Task: estimate the RPBE//rev-vdW-DF2 result for *CHCHCCH → *CHCCHC + *H over Ru(10-15) (remark: not checked against measurements).
Answer: reaction energy (each species adsorbed separately) -0.20 eV